* vacant O site near the junction of Al2O3 with the (001) surface of Si, 6.7 Å into the amorphous Al2O3 from interface 1, the upper (001) face of Si against Al2O3, total charge 0, reaction: the O vacancy + H2 → 2 H on its cations: r2SCAN meta-GGA (remark: one path at one site in one model; the reactants have a lower arrangement; only H's modes are counted; not checked against measurements) forward-barrier shift from zero-point motion with hydrogen -0.059 eV, zero-point energy correction to the forward activation energy, with deuterium -0.042 eV, ZPVE correction to the reverse reaction barrier with H -0.061 eV, ΔZPE of the reverse barrier with deuterium -0.043 eV, zero-point energy correction to the reaction energy, with hydrogen 0.002 eV, ZPE correction to the reaction energy (D) 0.001 eV